compound & system & theory & remark & segregation energy at the most stable site, relative to an interstitial site in bulk TiSi$_2$ (negative = favourable) [eV] \\
\hline
interstitial F at the (101) twin grain boundary in C54-phase TiSi$_2$ & 1 solute atom per 0.80 nm², axes chosen with a < b < c & DFT (PBEsol) & not checked against measurements & -0.25 \\